The (010) surface of ScIn4N5 (Cm) (5.3 Å film) was studied in r2SCAN, where its ionization potential equals 4.8 eV.

Within PBEsol, the (1 0 0) surface plane of Ca₃HfZr₂N₆ (C2/m) (21.1 Å slab) is found to have an ionization potential of 3.3 eV.

Within MS1, the Sb_Se defect in a sheet of Ga₄TeSeS₂ (substituted fraction x = 1/4) (remark: doubtful) is found to have an ionization potential of 5.5 eV.

The (1 0 0) surface plane of Mg₂TaN₃ (Cmc2₁) (15.2 Å slab) was studied in optB86b-vdW, where its ionization potential equals 4.9 eV.

Within LAK, a two-dimensional (2D) nanosheet of CdAt₂ (R-3m) (1L nanosheet) is found to have an ionization potential of 5.9 eV.

A two-dimensional (2D) nanosheet of Zr₃TiS₈ (R-3m) (1L nanosheet) was studied in rVV10, where its ionization potential equals 6.5 eV.

The (1 0 0) surface plane of Sr₃V₂O₈ (C2) (13.1 Å slab) was studied in r2SCAN, where its ionization potential equals 5.9 eV.

Within PBEsol, the (11-20) surface plane of AcTlSe₂ (R-3m) (11.3 Å slab) is found to have an ionization potential of 3.9 eV.

The (0 1 0) surface plane of Pb₃SSe₂ (C2/c) (19.2 Å slab) was studied in LDA, where its ionization potential equals 4.7 eV.

The (11-20) surface plane of AlBiS₂ (R-3m) (10.5 Å slab) was studied in rev-vdW-DF2, where its ionization potential equals 5.0 eV.

Within rVV10, a two-dimensional (2D) nanosheet of Ca₂HgBr₆ (C2/m) (1L nanosheet) is found to have an ionization potential of 7.3 eV.

The (1 0 0) surface plane of BaAg₂SiSe₂Te₂ (C2) (11.0 Å slab) was studied in PBEsol (remark: doubtful: the cells may differ in a second way, such as a distortion that only some of them made, so their differences needn't come from the stated change), where its ionization potential equals 4.9 eV.

The (1 0 0) surface plane of SrIn₂I₄ (C2/m) (12.2 Å slab) was studied in PBEsol+D3(BJ), where its ionization potential equals 5.7 eV.

Within r2SCAN, Ge substituting for Si in a sheet of ScSiSe3 (1 in 8) is found to have an ionization potential of 6.5 eV.

The (0001) surface plane of hexagonal YH₃O₃ (5.2 Å slab) was studied in SCAN, where its ionization potential equals 5.8 eV.

The (010) surface of Fe2Nb2O7 (C2/m) (4.0 Å film) was studied in HSEsol (remark: doubtful: this k-mesh is coarse for a metal), where its ionization potential equals 6.2 eV.

Within vdW-DF-cx, the (110) surface of BeZnTe2 (I-42d) (10.3 Å film) is found to have an ionization potential of 5.3 eV.

Within HSE06, the (010) surface of AgBi2O3F (P21/m) (7.1 Å film) is found to have an ionization potential of 6.0 eV.

The (0 0 1) surface plane of InHBr (C2/m) (13.4 Å slab) was studied in MVS, where its ionization potential equals 5.4 eV.

Within HSE06, the (1 1 0) surface plane of NiSbO₂ (C222₁) (8.8 Å slab) is found to have an ionization potential of 4.1 eV.

The (110) surface of NiTeO4 (Imma) (8.5 Å film) was studied in HSE06 (remark: not the ground state), where its ionization potential equals 6.9 eV.

Within N12-SX, the (0 0 1) surface plane of Cs₂HgF₄ (I4/mmm) (14.2 Å slab) is found to have an ionization potential of 5.8 eV.

Within rev-vdW-DF2, the (11-20) surface of KSrSb (P63/mmc) (11.5 Å film) is found to have an ionization potential of 3.0 eV.

The (1 0 0) surface plane of LiInS₂ (Pna2₁) (6.9 Å slab) was studied in HISS, where its ionization potential equals 7.0 eV.

The (11-20) surface plane of In₃Al₂N₄As (R3m) (3.5 Å slab) was studied in SCAN+rVV10, where its ionization potential equals 5.7 eV.

The (1 0 0) surface plane of CdZn₄S₂Se₃ (Imm2) (5.9 Å slab) was studied in PBEsol, where its ionization potential equals 5.7 eV.

The (0 0 1) surface plane of TlCO₂H (Pnna) (11.7 Å slab) was studied in HSE06, where its ionization potential equals 7.1 eV.

A two-dimensional (2D) nanosheet of La₂GeI₂ (R-3m) (3 monolayers) was studied in LDA, where its ionization potential equals 5.1 eV.

Within HSE12, a sheet of Hf2SnSe6 (P-31m) (3 layers) is found to have an ionization potential of 6.5 eV.

Within PBEsol, the (1 1 0) surface plane of InGaNAs (Pmc2₁) (6.6 Å slab) is found to have an ionization potential of 5.2 eV.

Within r2SCAN, the (0 1 0) surface plane of K₂HgCl₄ (C2/m) (4.2 Å slab) is found to have an ionization potential of 7.3 eV.

The (1 1 0) surface plane of Sr₂Mn₂SnO₈ (C2/m) (15.5 Å slab) was studied in r2SCAN, where its ionization potential equals 4.7 eV.